GGA-PBEsol predicts that monoclinic Mg2SnO4 (magnesium orthostannate) (space group No. 12) (+1.5% strain applied along the [100] axis) has a mean atomic volume of 11.5 Å³ per atom.